We ran ωB97M-V/SMD//B3LYP-D4 with no outer waters on the aqueous conversion of [Ni(NH3)(OH)(H2O)4]⁺ (octahedral, triplet) to [Ni(NH3)(OH)(H2O)3]⁺ (square pyramidal, triplet) (atom balance closed with H2O(liq)) (remark: not checked against measurements) and found that its standard Gibbs energy change at 25 °C is 9.3 kJ/mol. When gaseous Fe(CO)4(PH3)⁺ (doublet, cation of: tetracarbonyl(phosphine)iron) is calculated with ωB97X-D3(BJ), the largest C-Fe-P angle is 165 degrees. We ran LC-ωPBE-D3(BJ)/SMD//B3LYP-D4 on the aqueous reaction with reactants HF and SiH(OH)(NH2)(SiH3) and products SiF(OH)(NH2)(SiH3) and H2 (in pure water, 1 M undissociated molecules, continuum solvation only) (remark: checked against only a few measurements; the continuum hydrates HF too weakly) and found that its Gibbs energy of reaction at 25 °C is -120.7 kJ/mol. When a vertical heterostructure of bottom MoSe2 (AbA), middle WSe2 (BaB) and top WSe2 (AcA) monolayers (stacking listed bottom to top, anions in uppercase, layers strained to a common in-plane lattice constant) is calculated with rev-vdW-DF2 (remark: not checked against measurements), the spacing between the facing atomic planes of layers 1 and 2 (from the bottom) is 3.167 Å and the spacing between the facing atomic planes of layers 2 and 3 (from the bottom) is 3.185 Å. We ran ωB97M-V//ωB97X-D3(BJ) on gaseous ZnEt2(thf) (name: diethyl(tetrahydrofuran)zinc) (remark: the ion is at best metastable) and found that its Zn 4s share of the extra electron's orbital in the fragmented anion is 28 %, its C 2p share of the extra electron's orbital in the fragmented anion is 14 %, its C 2s share of the extra electron's orbital in the fragmented anion is 7 %, its share of the extra electron's orbital in the fragmented anion that lies outside the free atoms' occupied shells is 47 % and its root-mean-square radius of the extra electron's orbital in the fragmented anion is 2.9 Å. When the gas-phase reaction Mo(MeCp)(CO)(NO) + SiH3OH → MoH(OSiH3)(MeCp)(CO)(NO) (second reactant: a molecular model of a lone silanol, in its smallest model; surface modeled: silica) is calculated with transition-state theory with Eckart tunneling on PBE0-D3(BJ)//ωB97X-D3(BJ) (remark: not checked against measurements; overstated, as the saddle lies below the reactants), the log10 of the rate constant in cm³ molecule⁻¹ s⁻¹ (100 °C, high-pressure limit) is -11.8, the log10 of the rate constant in cm³ molecule⁻¹ s⁻¹ (200 °C, high-pressure limit) is -12.6, the log10 of the rate constant in cm³ molecule⁻¹ s⁻¹ (300 °C, high-pressure limit) is -13.0 and the log10 of the rate constant in cm³ molecule⁻¹ s⁻¹ (400 °C, high-pressure limit) is -13.4. When the gas-phase dissociation CF3CHFCF3⁺ → i-C3F7 + H⁺ (parent molecule: 1,1,1,2,3,3,3-heptafluoropropane) is calculated with ωB97M-V//ωB97X-D3(BJ) (remark: not checked against measurements), the dissociation energy at 0 K is 5.52 eV. When gallium arsenide (GaAs) (F-43m, #216) (uniaxial tension along [111] superimposed on a constant hydrostatic pressure of 8 GPa, other stress components relaxed, stress and strain relative to the hydrostatic state) is calculated with r2SCAN, the transverse strain (perpendicular to the load and to [1-10], at 1% tensile strain) is -0.2 %, the transverse strain (perpendicular to the load and to [1-10], at 2.5% tensile strain) is -0.6 %, the transverse strain (perpendicular to the load and to [1-10], at 5% tensile strain) is -1.1 %, the transverse strain (perpendicular to the load and to [1-10], at 7.5% tensile strain) is -1.5 %, the transverse strain (perpendicular to the load and to [1-10], at 10% tensile strain) is -1.9 % and the transverse strain (perpendicular to the load and to [1-10], at 12.5% tensile strain) is -2.2 %.